When the potassium lithium palladium fluoride K2LiPdF6 (space group No. 139) is calculated with HSE06 hybrid DFT, the sizes of the largest moments within atomic spheres (Pd) is 0.62 μB and the sizes of the largest moments within atomic spheres (F) is 0.12 μB. When TlFe(PO4)2 (space group No. 12) is calculated with HSE06 hybrid DFT, the sizes of the largest moments within atomic spheres (Fe) is 4.04 μB. When the cesium nickel rhodium bromide CsNiRhBr6 (space group No. 149) is calculated with HSE06 hybrid DFT, the sizes of the largest moments within atomic spheres (Ni) is 1.65 μB. We ran HSE06 hybrid DFT on the copper magnesium tungsten oxide CuMg2WO6 (space group No. 1) and found that its sizes of the largest moments within atomic spheres (Cu) is 0.73 μB. When the lithium cobalt manganese oxide Li3Co3MnO8 (space group No. 12) is calculated with HSE06 hybrid DFT, the sizes of the largest moments within atomic spheres (Mn) is 2.66 μB. We ran HSE06 hybrid DFT on the strontium antimonide Sr11Sb10 (space group No. 139) and found that its sizes of the largest moments within atomic spheres (Sb) is 0.12 μB. We ran HSE06 hybrid DFT on Co3(PO4)4 (space group No. 14) and found that its sizes of the largest moments within atomic spheres (Co) is 3.12 μB and its sizes of the largest moments within atomic spheres (O) is 0.42 μB. When Cs3RbCo2Br8 (space group P-3m1) is calculated with HSE06 hybrid DFT, the sizes of the largest moments within atomic spheres (Co) is 2.60 μB. When the copper nickel fluoride Cu2NiF8 (space group No. 14) is calculated with HSE06 hybrid DFT, the sizes of the largest moments within atomic spheres (Ni) is 1.74 μB. We ran HSE06 hybrid DFT on the cerium sulfide Ce2S5 (space group No. 137) and found that its sizes of the largest moments within atomic spheres (Ce) is 0.83 μB. When the cesium zinc cobalt oxide Cs2ZnCoO4 (space group No. 70) is calculated with HSE06 hybrid DFT, the sizes of the largest moments within atomic spheres (Co) is 3.05 μB and the sizes of the largest moments within atomic spheres (O) is 0.38 μB. When the strontium manganese ruthenium oxide Sr6Mn3RuO14 (space group No. 38) is calculated with HSE06 hybrid DFT, the sizes of the largest moments within atomic spheres (Mn) is 2.94 μB, the sizes of the largest moments within atomic spheres (Ru) is 1.51 μB and the sizes of the largest moments within atomic spheres (O) is 0.15 μB.